DFT results

We ran TASK on r2SCAN geometries on tungsten-doped α-Ga2O3 (R-3c), 3.12% Ga-site substitution, 1.3×10²¹ cm⁻³ (periodic array of neutral dopants, undoped r2SCAN lattice, site symmetry 3, no SOC) (remark: not checked against measurements) and found that its mag. moment/dopant is 3 μB, its local magnetic moment of W is 2.39 μB and its magnetic moment μNN on the neighbors of W is 0.01 μB.
When the bond scission of adsorbed CH2F2 that gives CHF2* and H* on rhodium (100) is calculated with rev-vdW-DF2 (remark: this method missed its lab check), the intrinsic activation energy of the surface step, from the adsorbed reactant is 0.53 eV and the transition-state energy relative to the gas-phase reactant is 0.31 eV.